PBEsol gives PbSnTa2S4 [P-3m1] an electron-phonon-coupling-weighted log-average phonon energy of 10.8 meV.

PBEsol gives Lu3ScBi4 [Pm-3m] an electron-phonon-coupling-weighted log-average phonon energy of 11.4 meV and a λ × mean-squared phonon energy of 25 meV².